Compound; System; Theory; Remark; Result
bare monoclinic ZrO2(-111); ordered monolayer of the amine C6H7N (R-NH2 → RNH2*, R = phenyl), 2.25 molecules per nm², 1 per cell; r2SCAN+rVV10 on rev-vdW-DF2 geometries; not checked against measurements; per-molecule reaction energy ΔE_r (from the uncoated surface and gaseous reactant, ΔE_r < 0 favorable) -1.67 eV
α-cristobalite SiO2(101) with 4.9 single silanols per nm²; loss peak (mostly the umbrella of CH3 bonded to Si) in the infrared difference spectrum (after less before, reacting groups only, field normal to the surface, 20 cm-1 line width) of the step O-SiMe3* + SiCl4 → O-SiCl3* + SiMe3Cl (earlier: SiMe3(NMe2) binds at O-H and loses NMe2 as HNMe2), 1.6 nm² cell; r2SCAN+rVV10; "such values missed their lab check in r2SCAN+rVV10; the product may have lower forms"; harmonic wavenumber 1275 cm⁻¹